Computed values

r2SCAN+rVV10 run on bare amorphous InGaZnO4, surface In atom (bonded to 3 O, and to C of the adsorbate; 0.5 Å below the adsorbate-free surface's top heavy atom) beside reacted ZnEt2 (split into C2H5Zn (on O) and C2H5 (on In)), coverage 0.86 per nm² (remark: one small patch, and a learned potential made the glass; other products may be lower) finished: distance from In to its nearest bonded O neighbour = 2.08 Å, longest In–O bond length = 2.11 Å, bond length between surface In and adsorbate C = 2.16 Å